Calculated properties

At the r²SCAN level, Lu<sub>4</sub>C<sub>7</sub> (space group P2<sub>1</sub>/c) shows a n(Lu 5d) per atom summed over filled states of 1.8, an occupied Lu 5d band center relative to the Fermi level of -3.78 eV, a n(Lu 4f) per atom summed over filled states of 14, an occupied Lu 4f band center relative to the Fermi level of -4.22 eV, a n(C 2p) per atom summed over filled states of 3.2 and an occupied C 2p band center relative to the Fermi level of -4.33 eV.

According to r2SCAN+rVV10, KTl<sub>2</sub>In<sub>3</sub>Cl<sub>6</sub> (space group C2/m) has a n(K 3p) per atom summed over filled states of 6.0, an occupied K 3p band center relative to the valence band maximum of -12.74 eV, a n(Tl 6s) per atom summed over filled states of 1.9, an occupied Tl 6s band center relative to the valence band maximum of -4.06 eV, a n(Tl 6p) per atom summed over filled states of 0.8 and a n(In 5s) per atom summed over filled states of 1.9.

At the r²SCAN level, Mn<sub>2</sub>ZnGa<sub>2</sub> (space group C2/m) shows a n(Ga 4p) per atom summed over filled states of 2.6 and an occupied Ga 4p band center relative to the Fermi level of -3.62 eV.

According to r²SCAN, Hf2ZrNi2Pt2As4 (space group Pm) has a n(Hf 5d) per atom summed over filled states of 3.1, an occupied Hf 5d band center relative to the Fermi level of -3.41 eV, a n(Zr 4d) per atom summed over filled states of 3.1, an occupied Zr 4d band center relative to the Fermi level of -3.23 eV, a n(Ni 3d) per atom summed over filled states of 8.9 and an occupied Ni 3d band center relative to the Fermi level of -2.40 eV.